First-principles data

Compound; Space group; Case; Theory; Remark; Result
Hg3Zn3Se4Te2; P3m1; +1% biaxial strain in the (0001) plane; PBEsol; -; "energy relative to the unstrained cell 1.226 meV/atom; mean in-plane stress, positive in tension 0.865 GPa"
Ga4PAsSb2; Cm; +6.75% shear strain between [001] and [010]; r²SCAN; -; "energy relative to the unstrained cell 15.11 meV/atom; shear stress 2.860 GPa"
monoclinic La4N2O3; C2/m; +2.4% equibiaxial strain in (001); PBEsol; -; "energy relative to the unstrained cell 8.982 meV/atom; mean in-plane stress, positive in tension 3.222 GPa"
monoclinic AgCu3; C2/m; biaxially strained by +2.4% in the (001) plane, cell otherwise fixed; PET-MAD-S 1.6 (machine-learned potential); -; "energy relative to the unstrained cell 12.21 meV/atom; mean in-plane stress, positive in tension 5.894 GPa"
monoclinic TaNb2Ni2Al7; Cm; biaxially strained by +2% in the (100) plane, cell otherwise fixed; MACE-MPA-0 (machine-learned potential); -; "energy relative to the unstrained cell 13.15 meV/atom; mean in-plane stress, positive in tension 6.589 GPa"
Hg3ZnS2Te2; P3m1; -1.2% biaxial strain in the (0001) plane; vdW-DF2; -; "energy relative to the unstrained cell 1.804 meV/atom; mean in-plane stress, positive in tension -0.798 GPa"
tetragonal Ba2NiPtRu2Ge4; P-4m2; +0.75% equibiaxial strain in (001); PBEsol; doubtful; energy relative to the unstrained cell 0.912 meV/atom
2H-strontium nickelate; -; uniaxially strained by -3% along [1-100]; r2SCAN+rVV10; -; "energy relative to the unstrained cell 6.205 meV/atom; uniaxial stress, positive in tension -5.739 GPa"
tetragonal silver indium selenide; -; -0.5% equibiaxial strain in (110); PBEsol; -; "energy relative to the unstrained cell 0.335 meV/atom; mean in-plane stress, positive in tension -0.376 GPa"
orthorhombic silicon monosulfide (SiS); Cmc21; uniaxially strained by +0.75% along [100]; r2SCAN+D3(BJ); -; "energy relative to the unstrained cell 0.682 meV/atom; uniaxial stress, positive in tension 1.287 GPa"
wolframite-type magnesium tungstate; P2/c; -1.5% strain along [010], no Poisson relaxation; TM; -; "energy relative to the unstrained cell 2.117 meV/atom; uniaxial stress, positive in tension -3.655 GPa"
rhombohedral Ge2STe; R3m; biaxially strained by +1.5% in the (0001) plane, cell otherwise fixed; MACE-MPA-0 (machine-learned potential); -; "energy relative to the unstrained cell 3.541 meV/atom; mean in-plane stress, positive in tension 1.493 GPa"
rhombohedral Li4NCl; R-3m; +1.5% equibiaxial strain in (10-10); PBEsol; -; "energy relative to the unstrained cell 1.185 meV/atom; mean in-plane stress, positive in tension 1.335 GPa"
cubic Sc2Ti6N; Fm-3m; uniaxially strained by +1.5% along [001]; CHGNet 0.3.0 (machine-learned potential); -; "energy relative to the unstrained cell 0.257 meV/atom; uniaxial stress, positive in tension 0.356 GPa"
trigonal Ir2Cu3Al3; P3m1; +0.5% equibiaxial strain in (0001); PET-OMAD-S (machine-learned potential); -; "energy relative to the unstrained cell 0.506 meV/atom; mean in-plane stress, positive in tension 1.437 GPa"
monoclinic TaMo2W3Al2; C2; -0.5% equibiaxial strain in (001); PET-OMat-S (machine-learned potential); -; "energy relative to the unstrained cell 1.175 meV/atom; mean in-plane stress, positive in tension -2.327 GPa"